DFT results

## amorphous HfO2 surface with 6.7 F atoms per nm², reaction [C4H9S]* + MoCl5 → Cl* + [C4H9S]MoCl4 at a full inhibitor layer of butanethiol (bound by BuSH + F* → C4H9S* + HF; 4.2 per nm²), less one molecule per cell,, 10 Pa gas pressure, 1.19 nm² cell
transition-state theory on optB88-vdW//r2SCAN+rVV10 results
remark: not checked against measurements; one patch of a glass that a learned potential made; the slab has a lower form; with estimated vibrations
log10 of the rate coefficient for desorption of the gaseous product in s⁻¹ at 400 °C: 10.9

## amorphous SiO2 film surface with an areal OH density of 4.1/nm², reaction O-H* + Ru(EtCp)2 → O-Ru(EtCp)* + EtCpH (Ru(EtCp)2 = bis(ethylcyclopentadienyl)ruthenium) at a full inhibitor layer of dichlorodimethylsilane (bound by SiMe2Cl2 + H* → SiC2H6Cl* + HCl; 2.8 per nm²), 10 Pa gas pressure, 1.45 nm² cell
transition-state theory on optB88-vdW//r2SCAN+rVV10 results
remark: not checked against measurements; one patch of a glass that a learned potential made; the slab has a lower form; with estimated vibrations
log10 of the rate coefficient for desorption of the gaseous product in s⁻¹ at 250 °C: 12.6